When AgAlS2 (P3m1) (+2.25% shear strain between [0001] and [11-20]) is calculated with r2SCAN meta-GGA, the energy difference ΔE with respect to the unstrained lattice is 0.631 meV per atom and the shear stress component is 0.508 GPa. We ran SevenNet-l3i5 (machine-learned potential) on chalcopyrite CdSiP₂ ((100) biaxial strain, ε = +2%) and found that its energy difference ΔE with respect to the unstrained lattice is 4.403 meV per atom and its mean in-plane normal stress in the tension-positive convention is 1.599 GPa. When Pt2Pd3 (I4/mmm) (+1.5% biaxial strain in the (110) plane) is calculated with SevenNet-l3i5 (machine-learned potential), the energy difference ΔE with respect to the unstrained lattice is 3.000 meV per atom and the mean in-plane normal stress in the tension-positive convention is 1.969 GPa. We ran r2SCAN meta-GGA on intermetallic CaSn₂ (P3̄m1) ([112̄0] axis strained uniaxially by +1.5%) and found that its energy difference ΔE with respect to the unstrained lattice is 0.621 meV per atom and its σ_uniaxial (tensile > 0) is 0.653 GPa. When Eu₂FeH₆ (europium iron hydride) (Fm3̄m) ((001) biaxial strain, ε = +0.5%) is calculated with MACE-MPA-0 (machine-learned potential), the energy difference ΔE with respect to the unstrained lattice is 0.228 meV per atom and the mean in-plane normal stress in the tension-positive convention is 0.688 GPa. When Ge₂Si (Imm2) (uniaxial [001] strain of -4.5%, laterally clamped) is calculated with TM (remark: doubtful: the cell isn't fully relaxed), the energy difference ΔE with respect to the unstrained lattice is 18.45 meV per atom and the σ_uniaxial (tensile > 0) is -6.000 GPa. We ran PET-OMAD-S+D3(BJ) (machine-learned potential) on ScSbSe₃ (P2₁/m) ([100] axis strained uniaxially by -2%) and found that its energy difference ΔE with respect to the unstrained lattice is 1.226 meV per atom and its σ_uniaxial (tensile > 0) is -0.940 GPa. We ran PET-OMat-S+D3(BJ) (machine-learned potential) on Mn2CoAl (F-43m) (-3% biaxial strain in the (110) plane) and found that its energy difference ΔE with respect to the unstrained lattice is 30.44 meV per atom and its mean in-plane normal stress in the tension-positive convention is -15.47 GPa. When BaSr₂CaSe₄ (barium strontium calcium selenide) (P2/m) ([100] axis strained uniaxially by -3%) is calculated with PET-OMAD-S+D3(BJ) (machine-learned potential), the energy difference ΔE with respect to the unstrained lattice is 4.617 meV per atom and the σ_uniaxial (tensile > 0) is -1.664 GPa. We ran GFN1-xTB (tight binding) on wurtzite GaP (P63mc) (+1.5% biaxial strain in the (11-20) plane) and found that its energy difference ΔE with respect to the unstrained lattice is 4.441 meV per atom and its mean in-plane normal stress in the tension-positive convention is 2.074 GPa. When Sn₂Ge₂S₃Se (Cm) ((001) biaxial strain, ε = -2%) is calculated with DFT-LDA, the energy difference ΔE with respect to the unstrained lattice is 4.830 meV per atom and the mean in-plane normal stress in the tension-positive convention is -1.534 GPa. When intermetallic Mn₂NiPt₉ (P3̄m1) (+2.4% biaxial strain parallel to (0001), zero out-of-plane strain) is calculated with PET-OMat-S (machine-learned potential), the energy difference ΔE with respect to the unstrained lattice is 22.88 meV per atom and the mean in-plane normal stress in the tension-positive convention is 9.769 GPa. When BaPb2V6O18 (C2) (+3% shear strain between [001] and [010]) is calculated with DFT (PBEsol), the energy difference ΔE with respect to the unstrained lattice is 0.796 meV per atom and the shear stress component is 0.573 GPa. When WMo2S5Te (P3m1) (+1% biaxial strain in the (0001) plane, other dimensions held) is calculated with HSE06+D3(BJ), the energy difference ΔE with respect to the unstrained lattice is 3.168 meV per atom and the mean in-plane normal stress in the tension-positive convention is 3.028 GPa. When SiC (P42/mnm) (-2% uniaxial strain along [100]) is calculated with r2SCAN meta-GGA, the energy difference ΔE with respect to the unstrained lattice is 4.685 meV per atom and the σ_uniaxial (tensile > 0) is -6.853 GPa. When Fe2CoNiPd4P4 (I-42m) (+2.25% shear strain between [100] and [001]) is calculated with MACE-MPA-0 (machine-learned potential), the energy difference ΔE with respect to the unstrained lattice is 1.063 meV per atom and the shear stress component is 1.188 GPa. We ran r²SCAN+rVV10 on SbSeCl (C2/m) ((100) biaxial strain, ε = +1%) and found that its energy difference ΔE with respect to the unstrained lattice is 0.802 meV per atom and its mean in-plane normal stress in the tension-positive convention is 0.469 GPa. When In₅AlP₄Sb₂ (P3m1) ([11̄00] axis strained uniaxially by -1.5%) is calculated with GAM, the energy difference ΔE with respect to the unstrained lattice is 1.229 meV per atom and the σ_uniaxial (tensile > 0) is -1.001 GPa. When MgCdSi2P4 (I-4) (+2.4% biaxial strain in the (001) plane) is calculated with DFT-LDA, the energy difference ΔE with respect to the unstrained lattice is 6.535 meV per atom and the mean in-plane normal stress in the tension-positive convention is 2.038 GPa. When Ba₂ZnF₆ (barium zinc fluoride) (P3̄m1) ([0001] axis strained uniaxially by -0.75%) is calculated with DFT (PBEsol), the energy difference ΔE with respect to the unstrained lattice is 0.207 meV per atom and the σ_uniaxial (tensile > 0) is -0.624 GPa. When delta-GaSe (P6₃mc) ([11̄00] axis strained uniaxially by +1%) is calculated with r²SCAN+D3(BJ), the energy difference ΔE with respect to the unstrained lattice is 0.721 meV per atom and the σ_uniaxial (tensile > 0) is 0.938 GPa. We ran r2SCAN meta-GGA on intermetallic TiPd₂ (I4/mmm) ([100] axis strained uniaxially by +1%) (remark: doubtful) and found that its energy difference ΔE with respect to the unstrained lattice is -1.971 meV per atom. When Ge₅SSe₃Te (R3m) ((0001) biaxial strain, ε = -0.5%) is calculated with DFT-LDA (remark: doubtful: it relaxed to a cell whose proportions differ from the given one's by over 8%), the energy difference ΔE with respect to the unstrained lattice is 0.410 meV per atom and the mean in-plane normal stress in the tension-positive convention is -0.569 GPa. When Na₂TaBiO₆ (sodium tantalum bismuth oxide) (R3) ((101̄0) biaxial strain, ε = +1.6%) is calculated with DFT (PBEsol), the energy difference ΔE with respect to the unstrained lattice is 4.746 meV per atom and the mean in-plane normal stress in the tension-positive convention is 3.746 GPa. We ran DFT (PBEsol) on Fr₆Se₂IBr (P6̄m2) ((0001) biaxial strain, ε = +2%) and found that its energy difference ΔE with respect to the unstrained lattice is 1.754 meV per atom and its mean in-plane normal stress in the tension-positive convention is 0.241 GPa. When Cd₃Zn₃S₂Te₄ (P3m1) (strained +2.25% in shear between [11̄00] and [0001]) is calculated with DFT (PBEsol), the energy difference ΔE with respect to the unstrained lattice is 0.609 meV per atom and the shear stress component is 0.322 GPa. We ran DFT (PBEsol) on Mg₂CdZn₂Se₅ (magnesium cadmium zinc selenide) (R3m) ((0001) biaxial strain, ε = +1%) and found that its energy difference ΔE with respect to the unstrained lattice is 1.480 meV per atom and its mean in-plane normal stress in the tension-positive convention is 0.942 GPa. When ZrSiO₄ (I4₁/amd) ((110) biaxial strain, ε = -1%) is calculated with PET-OMat-S+D3(BJ) (machine-learned potential), the energy difference ΔE with respect to the unstrained lattice is 2.168 meV per atom and the mean in-plane normal stress in the tension-positive convention is -3.163 GPa. We ran SevenNet-0 (machine-learned potential) on TaRu₅Si₄ (tantalum ruthenium silicide) (P4/mmm) ((110) biaxial strain, ε = -1.5%) and found that its energy difference ΔE with respect to the unstrained lattice is 5.576 meV per atom and its mean in-plane normal stress in the tension-positive convention is -4.597 GPa. We ran DFT (PBEsol) on LiVTe2 (P63/mmc) (+2% biaxial strain in the (0001) plane, other dimensions held) and found that its energy difference ΔE with respect to the unstrained lattice is 6.891 meV per atom and its mean in-plane normal stress in the tension-positive convention is 2.642 GPa. When Ba₂Cu₃AgO₄ (barium copper silver oxide) (C2/m) (uniaxial [010] strain of +2%, laterally clamped) is calculated with PET-OMAD-S (machine-learned potential), the energy difference ΔE with respect to the unstrained lattice is 2.091 meV per atom and the σ_uniaxial (tensile > 0) is 1.993 GPa. We ran DFT (PBEsol) on SrCu₂O₂ (strontium copper oxide) (I4₁/amd) ([110] axis strained uniaxially by -0.8%) and found that its energy difference ΔE with respect to the unstrained lattice is 0.171 meV per atom and its σ_uniaxial (tensile > 0) is -0.482 GPa.